Calculated properties

formula; space group; method; remark; energy of mixing from BaGa5 and BaAu5 in the P6/mmm structure [meV/atom]
Au2BaGa3; P-3m1; DFT (LDA); doubtful: the cell and its end members may not have kept one structure; -154.5